According to r2SCAN+rVV10, tetragonal CLa5Te4 in I4 has a first-neighbor distance r(La–C) of 2.58 Å and a first-neighbor distance r(La–Te) of 3.18 Å.

According to r2SCAN, Pd5BiSe in P4/mmm has a first-neighbor distance r(Pd–Se) of 2.56 Å, a first-neighbor distance r(Pd–Bi) of 2.91 Å and a NN Pd–Pd separation of 2.91 Å.